Computed values

MACE-MPA-0 (machine-learned potential) run on Ti3VCN (Imm2) (remark: without LO-TO splitting) finished: top zone-centre optical mode = 624 cm^-1
PET-OMAD-S (machine-learned potential) run on rhombohedral Cd₄SnSe₂Te₃ (R3m) (remark: without LO-TO splitting) finished: top zone-centre optical mode = 146 cm^-1
r²SCAN+rVV10 run on rhombohedral SnBi₂Se₂Te₂ (R3m), (0001) plane strained biaxially by +1.6% (remark: without LO-TO splitting) finished: top zone-centre optical mode = 164 cm^-1
r²SCAN+SOC run on orthorhombic NaInS (Cmcm) (remark: doubtful: it includes the strain energy of another functional's geometry) finished: ΔHf = -0.94 eV atom⁻¹
r2SCAN run on rhombohedral CaIn₂P₂ (R3̄m) finished: a-axis length = 4.053 angstrom, c-axis length = 26.22 angstrom, calculated density = 4.429 g/cm^3, average nearest-neighbour interatomic distance = 2.686 angstrom
PET-OMat-S (machine-learned potential) run on trigonal NiCuAs₂ (P3̄m1) finished: lowest ω_opt(Γ) (< 0 if imaginary) = 99.79 cm^-1
r²SCAN+D4 run on MgZnTe2 (P-4m2), -2.25% biaxial strain in the (001) plane (remark: without LO-TO splitting) finished: top zone-centre optical mode = 317 cm^-1
PET-MAD-S 1.6 (machine-learned potential) run on orthorhombic Ge₇C (Amm2), ε_biax = +1.6% in the (001) plane, all other strains zero finished: lowest ω_opt(Γ) (< 0 if imaginary) = 65.89 cm^-1